Computed values

compound; symmetry; case; functional; remark; isotropic hyperfine constant a(²⁹Si) [MHz]; ²⁹Si anisotropic HFCC A_aniso (A∥ = A_iso + 2A_aniso) [MHz]
4H-carborundum; P63mc; complex formed by a vanadium-for-Si substitution and F at an interstitial site, 4H polytype, charge -2, spin 1, on the hexagonal site of Si, about Cs symmetry, nucleus: Si with 4 C at 1.84 to 1.89 Å, 3.08 Å from the atom with the most spin, mean of 3 alike; DD-PBE0 on HSE06 geometries; the isotropic part lacks core polarization; -16.3; -0.82